CaMg2PBi (P3m1, no. 156) (under biaxial strain of +1.2% in the (11-20) plane) was studied in GGA-PBEsol, where its lattice parameter a equals 4.501 angstrom, its c lattice constant equals 7.342 angstrom, its volumetric mass density equals 4.280 g/cm^3, its mean nearest-neighbour distance equals 2.761 angstrom, its min. Mg–1NN distance equals 2.619 angstrom and its largest Mg–ligand distance in the first coordination shell equals 2.824 angstrom.
GaInP2 (P3m1, no. 156) was studied in GGA-PBEsol, where its V/N equals 23 Å^3/atom.